First-principles data

Cd3ZnS4 in R-3m, at 4 GPa by GW (G₀W₀@r2SCAN) → strong optical absorption onset E_onset at 10 μm⁻¹ 3.551 eV, reflectance at 589 nm 23.77 %, n(589 nm) 2.903, extinction coefficient at 589 nm 0.007, n(193 nm) 1.785, extinction coefficient at 193 nm 2.352
ordered PdSi₀.₂₅Ge₀.₇₅ in Pmm2, no. 25 by SevenNet-l3i5 (machine-learned potential) (remark: without LO-TO splitting) → highest phonon wavenumber at q = 0 (without LO–TO splitting) 314 cm⁻¹
Au6 Pb1 Rb2 Sn1 in R3m, no. 160 by WC → mean density of states in a window of roughly ±0.2 eV centred on EF 0.177 states/eV per atom
beta-cristobalite SiO2 in I-42d, +2.4% biaxial strain in the (100) plane, other dimensions held by GLLB-SC → hole effective mass mh* harmonically averaged over directions 2.730 m₀